Calculated properties

## TaMo2S3Se3 in Cm, +1% biaxial strain in the (001) plane
rev-vdW-DF2 results
volume: 20 Å³/atom

## MgAg₂TeSe₄ in Imma
SevenNet-0 (machine-learned potential) results
lowest optical phonon at the zone centre (negative if imaginary): -70.06 cm⁻¹

## Sc₆Zn₆SnPb₂ in C2/m, under an applied pressure of 9 GPa
MACE-MPA-0 (machine-learned potential) results
volume: 18 Å³/atom

## high-temperature BaSiO₃, -3.6% isotropic strain within the (100) plane
r²SCAN results
longest distance from Si to its first shell of neighbours: 1.673 Å
strain normal to the (100) plane: 2.315 %